Calculated properties

Q: What does PBEsol on r2SCAN geometries give for the recoil ejection of Cl from the surface of α-quartz SiO2(0001) with 9.7 geminal silanols per nm², then modified (OH replaced by Cl: 0.7 per nm²) (PKA: outermost Cl with 1 Cl–Si bond to the surface, direction: outward normal, cell: 1.44 nm², temperature: 0 K) (remark: not checked against measurements)?
A: The frozen-atom removal energy (to take neutral Cl far away with every atom frozen) is 5.33 eV.